{"formula": "gallium nitride", "case": "pair made of interstitial N and the H interstitial, charge 0, C1 symmetry, local vibrational mode: the 6th highest of 8, mostly of atoms other than the defect's H and N", "xc": "DFT (r2SCAN)", "remark": "may lie within the host's longitudinal optical band", "harmonic wavenumber [cm⁻¹]": 755}
{"formula": "atomic H adsorbed on Si-terminated CoSi2(111) precovered with 13.5 Si per nm²", "case": "1.12 nm² cell", "xc": "r2SCAN+rVV10//rev-vdW-DF2", "remark": "the same calculation in rev-vdW-DF2 missed its lab check on clean surfaces", "formation energy w.r.t. H2 gas [eV]": -0.52, "change in adsorbate binding energy from the clean surface (positive = weakened, negative = strengthened) [eV]": -0.02}
{"formula": "beta-Si3N4", "sg": "P63/m", "case": "Mg on Si's site next to a vacancy of N, charge 0, spin 1/2, on the N site with 3 Si at a mean 1.73 Å, about Cs symmetry, nucleus: Si with 3 N at 1.69 Å, with the most spin", "xc": "r2SCAN on HSE06 geometries", "remark": "this charge is never the stable one", "atomic spin population (Voronoi partitioning) [electrons]": 0.260}
{"formula": "Na–Y pair (neutral atoms, isolated)", "case": "lowest electronic state found, spin-unrestricted", "xc": "scalar-relativistic ωB97M-V", "remark": "unlike r2SCAN's", "net number of unpaired spins at a separation of 0.6 Å": 0.00, "net number of unpaired spins at a separation of 1 Å": 2, "net number of unpaired spins at a separation of 1.1 Å": 2, "net number of unpaired spins at a separation of 1.2 Å": 2, "net number of unpaired spins at a separation of 1.3 Å": 2, "net number of unpaired spins at a separation of 3 Å": 2}
{"formula": "bare Cu(100)", "case": "ordered monolayer of the thiol C8H18S (R-SH → RS* + ½ H2, R = octyl), 5.26 molecules per nm², 2 per cell", "xc": "rev-vdW-DF2", "remark": "without the metal adatoms that real thiolates bind", "gauche defect count of the molecular tails [per cell]": 0, "mean number of surface anchoring bonds [per molecule]": 4, "avg. bond length, adsorbate S to substrate Cu [angstrom]": 2.40}
{"formula": "amorphous indium gallium oxide with an atomic In:Ga ratio of 1:2", "case": "O atom (bonded to 3 Ga; 3.96 Å from the defect) at interstitial H (charge +1; as a hydroxyl; nearest metals Ga at 2.4 Å, Ga at 2.5 Å, In at 2.6 Å, In at 2.9 Å and In at 3.1 Å)", "xc": "DFT (r2SCAN)", "remark": "such values missed their lab check; a learned potential made the glass", "¹⁷O QCC (C_Q) [MHz]": 6.39, "asymmetry ηQ of the quadrupole coupling tensor": 0.26}
{"formula": "amorphous HfO2 with 6.7 OH per nm²", "case": "reaction O-H* + HfCp2Me2 → O-Hf(C5H5)2Me* + CH4 (HfCp2Me2 = bis(cyclopentadienyl)dimethylhafnium), 1.19 nm² cell, gas at 10 Pa", "xc": "transition-state theory on HSE06-D3(BJ)//r2SCAN+rVV10", "remark": "r2SCAN+rVV10 missed its lab check on sticking probabilities; one patch of a glass that a learned potential made", "Arrhenius activation energy for reaction from the adsorbed state (250 °C) [eV]": 0.96, "common logarithm of the forward reaction rate coefficient (per second, from the adsorbed state) at 250 °C": 2.0, "base-10 logarithm of the reverse rate coefficient in s⁻¹ at 250 °C": -11.4, "log10 of the reactive sticking probability at 250 °C": -2.3}
{"formula": "4H polytype of PrAlO3", "case": "stress-free, space group P31c", "xc": "HSE06 on r2SCAN+rVV10 geometries", "remark": "not checked against measurements; the 4H hexagonal cell's phonons weren't tested; 4f levels left out", "theoretical E_gap [eV]": 5.41}